Q: What does HSE06-D3(BJ)//r2SCAN+rVV10 give for the ligand transfer F* + HI → I* + HF, which hands I to a top Hf atom (originally bonded to 6 F) on (100) HfF4 surface (surface unit cell of 1.52 nm²) (remark: r2SCAN+rVV10 missed its lab check on barriers; a lower path may exist)?
A: The reaction barrier with respect to the adsorbed reactant is 0.72 eV, the energy of the transition state relative to the isolated reactants is 0.09 eV, the barrier for the reverse step, starting from the adsorbed products is 0.26 eV and the overall activation barrier including product desorption (maximum energy increase from any state to a subsequent one) is 0.84 eV.

Q: What does rev-vdW-DF2//r2SCAN+rVV10 give for the reaction Zn(CH3)2(g) → ZnCH3* + CH3* (dissociative adsorption; ZnCH3 goes to the As atom and CH3 to the Ga atom) at two bonded surface atoms (bare Ga and bare As) on clean (111)A surface of GaAs with 2×2 reconstruction (surface cell area 1.66 nm²) (remark: r2SCAN+rVV10 missed its lab check on barriers; a lower path may exist)?
A: The activation energy with respect to the adsorbed reactant is 0.29 eV, the apparent activation energy (TS relative to the separated reactants) is -0.05 eV, the reverse reaction barrier is 1.15 eV and the energetic span δE, max(Ej − Ei) with state j after state i is 0.29 eV.

Q: What does r2SCAN+rVV10 give for the reaction Ga(CH3)3(g) → Ga(CH3)2* + CH3* (dissociative adsorption; Ga(CH3)2 goes to the P atom and CH3 to the Ga atom) at two bonded surface atoms (bare Ga and bare P) on clean GaAs(110) (1.35 nm² cell) (remark: this method missed its lab check on barriers; a lower path may exist; no saddle was found; the barrier from the intact adsorbed state is unknown)?
A: The activation energy relative to the initial point of the path is 0.00 eV.

Q: What does r2SCAN+rVV10 give for the reaction Ga(CH3)2* + H* → GaCH3* + CH4(g) (elimination from an adsorbed fragment; the group's CH3 leaves with the other site's H) at the two atoms of one dimer (Ge-Ga(CH3)2 and Ge-H) on 2×1-reconstructed Ge(001), otherwise H-terminated (surface cell area 2.56 nm²) (remark: not checked against measurements)?
A: The activation energy barrier (Ea) is 1.68 eV and the ΔE‡_rev (adsorbed products) is 1.27 eV.